DFT results

Y3Au3Ag3In2Ga (Imm2)
functional: SOGGA
density of states N(E) averaged over approximately E_F ± 0.4 eV: 0.358 states/eV per atom
mixing enthalpy with respect to F-43m YAuAgIn and F-43m YAuAgGa: 0.207 meV atom⁻¹

Hf3N (P6322), neutral Ne interstitial, 24-atom cell
functional: v2-sregTM
remark: doubtful: the average over energy may be far from the value at the Fermi level itself, and can even change the other way
density of states N(E) averaged over approximately E_F ± 0.4 eV: 0.468 states/eV per atom

Zn2Cd4S5Te (P3m1), neutral Cd-on-Zn antisite (Cd_Zn) (next to 4 S), relative to the pure elements, supercell of 36 atoms
functional: DFT-PBEsol
E_form: 0.04 eV

InMnHfS3 (Cmcm), neutral vacancy on the In sublattice (V_In), supercell of 36 atoms
functional: DFT-r2SCAN
remark: not the ground state
density of states N(E) averaged over approximately E_F ± 0.4 eV: 0.236 states/eV per atom
electron spin polarization in an energy window around E_F: -92.32 %
net spin magnetic moment per cell: 25 Bohr magnetons
maximum atom-resolved spin moment: 3.943 Bohr magnetons

InAuZr (F-43m), (110)-oriented surface, slab thickness = 6.8 Å
functional: DFT-PBEsol
calculated band gap E_g: 0.00 eV

AgIBr2 (C2/m), Cd-for-Ag substitution (Cd_Ag), site fraction 1/8
functional: DFT-r2SCAN
substitution energy E_sub: -0.69 eV

W3MoSe2Te6 (P3m1), neutral W interstitial, 36-atom cell, from the pure elements
functional: DFT-HSE06
remark: doubtful: it includes the strain energy of another functional's geometry
E_form: 3.76 eV

VTaHfC2 (R3m), (11-20)-oriented surface, slab thickness = 4.7 Å
functional: MACE-MPA-0 (machine-learned potential)
surface formation energy: 2.44 J/m2

In2PdRh3Y2 (P3m1), neutral Y-on-In antisite (Y_In) (next to 6 Rh), supercell of 32 atoms
functional: DFT-r2SCAN
density of states N(E) averaged over approximately E_F ± 0.4 eV: 0.577 states/eV per atom

La2Te3MoO12 (Pnma), Sb-for-Te substitution (Sb_Te) (6-fold site), site fraction 1/12
functional: DFT-r2SCAN
calculated widest band gap in the vicinity of the Fermi level: 1.883 eV
calculated ε(lowest unoccupied) − ε(highest occupied): 0.975 eV

As2SSe2 (R-3m)
functional: r2SCAN+D3(BJ)
V/N: 22.0 A^3/atom

phosphonium bromide (P4/nmm)
functional: HISS
conduction-band effective mass: 0.45 m₀

PdVNb6 (I4/mmm), (100)-oriented surface, slab thickness = 4.6 Å
functional: optB88-vdW
WF: 4.49 eV

CrSr2N3 (P-1), (001)-oriented surface, slab thickness = 18.1 Å
functional: DFT-HSE06
calculated minimum direct energy gap: 2.173 eV

scheelite-type YVO4 (I41/a), Ir substituting for V, 25% Ir
functional: r2SCAN0
calculated widest band gap in the vicinity of the Fermi level: 2.993 eV
calculated ε(lowest unoccupied) − ε(highest occupied): 2.993 eV
net spin magnetic moment per cell: 2 Bohr magnetons
maximum atom-resolved spin moment: 0.970 Bohr magnetons
observed: undoped YVO4 (I41/amd): optical gap = 4.0 eV (absorption edge, approximate)

PdNbTi2 (P4/mmm)
functional: DFT-r2SCAN
lattice parameter a: 3.188 Å
lattice constant c: 6.452 Å
mass per unit volume: 7.473 g/cc
mean nearest-neighbour distance: 2.770 Å
shortest interatomic contact: 2.767 Å

Al4Co2Ru3Ta (Amm2), (010)-oriented surface, slab thickness = 6.3 Å
functional: DFT-HSE06
density of states N(E) averaged over approximately E_F ± 0.2 eV: 0.349 states/eV per atom
electron spin polarization in an energy window around E_F: 8.00 %
maximum atom-resolved spin moment: 1.798 Bohr magnetons

Ti2Si (P6_3/mmc)
functional: PET-OMAD-S+D3(BJ) (machine-learned potential)
V/N: 14.1 A^3/atom

SnSrS2 (P2_1/m), (010)-oriented surface, slab thickness = 8.3 Å
functional: DFT-PBEsol
EA: 3.24 eV

Hg3S2Se (P3m1), (11-20)-oriented surface, slab thickness = 6.3 Å
functional: rMS-RPBEl
remark: doubtful: it includes the strain energy of another functional's geometry
surface formation energy: 0.07 J/m2

ZnMgSe2 (Pmc2_1)
functional: DFT-HSE06
calculated band gap E_g: 2.92 eV

CdCl2-type cadmium bromide (R-3m), isolated sheet, 5-layer stack
functional: r2SCAN+D3(BJ)
cleavage energy E_cl: 0.20 J/m2

YAu4Zn3 (R-3m), Sc substituting for Y, 1 in 4
functional: DFT-r2SCAN
density of states N(E) averaged over approximately E_F ± 0.4 eV: 0.353 states/eV per atom

GaScY (P4/nmm)
functional: PET-MAD-S 1.6 (machine-learned potential)
heat of formation: -0.58 eV per atom

Ga3BN2P2 (P3m1), neutral vacancy on the B sublattice (V_B), supercell of 32 atoms
functional: DFT (LDA)
density of states N(E) averaged over approximately E_F ± 0.4 eV: 0.128 states/eV per atom

Al4CuNi2Pt (P4mm), (110)-oriented surface, slab thickness = 10.3 Å
functional: HSE03
WF: 4.80 eV

Cu2CoSnSe4 (I-42m), V substituting for Sn, 1 in 4
functional: r2SCAN+rVV10
substitution energy E_sub: -0.50 eV

WNbS2Te2, Se-for-S substitution (Se_S) (next to 2 Nb and 1 W) in a sheet, site fraction 1/12
functional: DFT-HSE06
remark: doubtful: the cells may differ in a second way, such as a distortion that only some of them made, so their differences needn't come from the stated change
density of states N(E) averaged over approximately E_F ± 0.4 eV: 0.285 states/eV per atom

LiNi2Si (Fm-3m), Ge substituting for Si, 1 in 8
functional: r2SCAN+SOC
substitution energy E_sub: 0.65 eV

Sn2GaFe3 (P6/mmm), neutral Ga-on-Sn antisite (Ga_Sn), supercell of 36 atoms
functional: DFT-r2SCAN
remark: doubtful
net spin magnetic moment per cell: 0.000 Bohr magnetons
maximum atom-resolved spin moment: 2.498 Bohr magnetons

In2RhS4 (Imma)
functional: DFT-r2SCAN
lattice parameter a: 7.456 Å
unit-cell parameter b: 7.724 Å
lattice constant c: 10.35 Å

SnTiS3Se, neutral Sn-on-Ti antisite (Sn_Ti) (next to 4 S and 2 Se) in a sheet, relative to the pure elements, supercell of 36 atoms
functional: DFT-r2SCAN
E_form: 3.10 eV